First-principles data

r2SCAN+rVV10 gives the band of the O-H stretch of hydrogen-bonded OH bonded to Si (one mode per cell) at the reacting site after the step O-HfCl3* + H2S → O-HfCl2(SH)* + HCl (earlier: HfCl4 binds at O-H and loses Cl as HCl) on Q³ α-cristobalite SiO2(101) surface (4.9 SiOH nm⁻²) (simulation cell of 1.6 nm²) (remark: such values missed their lab check in r2SCAN+rVV10; the product may have lower forms; rough for a hydrogen-bonded group) an anharmonic wavenumber ν̃_anh (Morse approximation) of 3138 1/cm.